GaSmTe2 in R-3m by r2SCAN → rigidity modulus 24 GPa, E 57 GPa
perovskite CaRbH3 by r2SCAN → formation energy per atom -0.50 eV atom⁻¹